{"formula": "Zr5Mo", "sg": "Cmmm", "xc": "PET-MAD-S 1.6 (machine-learned potential)", "incompressibility [GPa]": 93}
{"formula": "Ba3CaP4As4", "sg": "Cm", "xc": "MACE-MPA-0 (machine-learned potential)", "remark": "doubtful: it relaxed to a cell whose proportions differ from the given one's by over 8%", "incompressibility [GPa]": 40}
{"formula": "tetragonal EuRhSi", "sg": "P4/nmm, No. 129", "xc": "PBEsol", "incompressibility [GPa]": 75}
{"formula": "cubic ZrCu2Ga", "sg": "Fm-3m, No. 225", "xc": "PET-OMat-S (machine-learned potential)", "incompressibility [GPa]": 124}
{"formula": "VMnIn", "sg": "I4mm", "xc": "HSE06", "incompressibility [GPa]": 170}
{"formula": "CsCuF5", "sg": "Immm", "xc": "PBEsol", "incompressibility [GPa]": 25}
{"formula": "tetragonal CaCu2P", "sg": "I-4m2, No. 119", "xc": "r2SCAN", "incompressibility [GPa]": 81}
{"formula": "tetragonal Cs2AgCl", "sg": "P4/mmm, No. 123", "xc": "SevenNet-l3i5 (machine-learned potential)", "incompressibility [GPa]": 10}